{"formula": "AgTlSnClF₅", "sg": "P1", "xc": "r²SCAN", "highest phonon frequency at q = 0 for the cell used in the calculation [cm^-1]": 539.8, "ΔH_mix relative to AgTlSnF₆ (P312) and AgTlSnCl₆ (P312) [meV atom⁻¹]": -12.56}
{"formula": "Hg₃STeSe", "sg": "Cc", "xc": "r²SCAN", "highest phonon frequency at q = 0 for the cell used in the calculation [cm^-1]": 246.5, "ΔH_mix relative to Hg₃SSe₂ (Cc) and Hg₃STe₂ (Cc) [meV atom⁻¹]": 2.839}
{"formula": "NbWNiAl3", "sg": "R3m", "xc": "PET-OMat-S (machine-learned potential)", "highest phonon frequency at q = 0 for the cell used in the calculation [cm^-1]": 545.2, "ΔH_mix relative to W₂NiAl₃ (R3̄m) and Nb₂NiAl₃ (R3̄m) [meV atom⁻¹]": -10.25}
{"formula": "Na₄SiCN₄", "sg": "C2/m", "xc": "r²SCAN", "highest phonon frequency at q = 0 for the cell used in the calculation [cm^-1]": 1976}
{"formula": "Cu₂GaBTe₂Se₂", "sg": "C2", "xc": "HSE", "highest phonon frequency at q = 0 for the cell used in the calculation [cm^-1]": 551.9, "ΔH_mix relative to Cu₂GaBSe₄ (I4̄) and Cu₂GaBTe₄ (I4̄) [meV atom⁻¹]": 23.87}
{"formula": "Ag₂SO₂", "sg": "Fdd2", "xc": "SevenNet-0 (machine-learned potential)", "highest phonon frequency at q = 0 for the cell used in the calculation [cm^-1]": 448.7}
{"formula": "indium arsenide (InAs)", "sg": "Cmc2₁", "xc": "r²SCAN", "highest phonon frequency at q = 0 for the cell used in the calculation [cm^-1]": 213.7}
{"formula": "Mg2BiN3", "sg": "Cmc21", "xc": "r²SCAN", "highest phonon frequency at q = 0 for the cell used in the calculation [cm^-1]": 629.1}
{"formula": "BaCdSnO4", "sg": "Pmc21", "xc": "r²SCAN", "highest phonon frequency at q = 0 for the cell used in the calculation [cm^-1]": 587.1, "ΔH_mix relative to Ba₂SnO₄ (Pbam) and Cd₂SnO₄ (Pbam) [meV atom⁻¹]": 26.11}
{"formula": "ordered Ba₀.₂₅Ca₀.₇₅Si₂", "sg": "R32", "xc": "r²SCAN", "highest phonon frequency at q = 0 for the cell used in the calculation [cm^-1]": 439.4, "ΔH_mix relative to BaSi₂ (P4332) and CaSi₂ (P4332) [meV atom⁻¹]": 11.43}
{"formula": "CoIr₃", "sg": "P4/mmm", "xc": "MACE-MPA-0 (machine-learned potential)", "highest phonon frequency at q = 0 for the cell used in the calculation [cm^-1]": 206.6}
{"formula": "SnSi2C3", "sg": "Imm2", "xc": "r²SCAN", "highest phonon frequency at q = 0 for the cell used in the calculation [cm^-1]": 833.0, "ΔH_mix relative to SiC (F4̄3m) and SnC (F4̄3m) [meV atom⁻¹]": 57.81}
{"formula": "MnPtF₆", "sg": "R3̄", "case": "+2% [112̄0] uniaxial strain", "xc": "HSE", "highest phonon frequency at q = 0 for the cell used in the calculation [cm^-1]": 643.9, "highest spin magnetic moment among all atomic sites [Bohr magnetons]": 4.434}
{"formula": "V2MoZn", "sg": "Immm", "xc": "MACE-MPA-0 (machine-learned potential)", "highest phonon frequency at q = 0 for the cell used in the calculation [cm^-1]": 195.9}
{"formula": "zinc selenide (ZnSe)", "sg": "P4₂/mnm", "xc": "WC", "highest phonon frequency at q = 0 for the cell used in the calculation [cm^-1]": 249.6}
{"formula": "lithium arsenide (Li₃As)", "sg": "Fm3̄m", "xc": "GGA-PBEsol", "highest phonon frequency at q = 0 for the cell used in the calculation [cm^-1]": 384.1}
{"formula": "Li2ThGeSeS3", "sg": "Pm", "xc": "PET-MAD-S 1.6 (machine-learned potential)", "highest phonon frequency at q = 0 for the cell used in the calculation [cm^-1]": 313.7}
{"formula": "cesium bromide (CsBr)", "sg": "P6₃/mmc", "xc": "r²SCAN", "highest phonon frequency at q = 0 for the cell used in the calculation [cm^-1]": 86.08}
{"formula": "Ag₂B₂Te₃Se", "sg": "C2", "xc": "HSE", "highest phonon frequency at q = 0 for the cell used in the calculation [cm^-1]": 567.4}
{"formula": "PdSi₂", "sg": "Fm3̄m", "xc": "PET-OMat-S (machine-learned potential)", "highest phonon frequency at q = 0 for the cell used in the calculation [cm^-1]": 322.2}
{"formula": "La2LuScO6", "sg": "P21/c", "xc": "GGA-PBEsol", "highest phonon frequency at q = 0 for the cell used in the calculation [cm^-1]": 639.6, "ΔH_mix relative to LaLuO₃ (Pnma) and LaScO₃ (Pnma) [meV atom⁻¹]": 6.044}
{"formula": "Zr₂Ti₂Pd₃PtSi₄", "sg": "Fmm2", "xc": "HSE", "highest phonon frequency at q = 0 for the cell used in the calculation [cm^-1]": 349.2, "ΔH_mix relative to ZrTiPt₂Si₂ (P4̄m2) and ZrTiPd₂Si₂ (P4̄m2) [meV atom⁻¹]": 0.760}
{"formula": "Na₂AcYTe₂S₂", "sg": "P2/m", "xc": "r²SCAN+D3(BJ)", "highest phonon frequency at q = 0 for the cell used in the calculation [cm^-1]": 234.9}
{"formula": "SrMgTi₂O₆", "sg": "Fm3̄m", "xc": "r²SCAN", "highest phonon frequency at q = 0 for the cell used in the calculation [cm^-1]": 892.8}